Calculated properties

1. an O vacancy with added 2 F near the interface of SiO2 on GaN(1-100), 0.7 Å into the amorphous SiO2 from interface 1: r2SCAN (remark: one site in one model; not checked against measurements) binding energy (positive if bound) relative to 2 separate atoms of interstitial F 3.2 Å into the amorphous SiO2 (Fermi level at the VBM of GaN) 6.85 eV, binding energy (positive if bound) relative to 2 separate atoms of interstitial F 3.2 Å into the amorphous SiO2 (Fermi level at mid-gap of GaN) 4.63 eV, binding energy (positive if bound) relative to 2 separate atoms of interstitial F 3.2 Å into the amorphous SiO2 (Fermi level at the CBM of GaN) 2.27 eV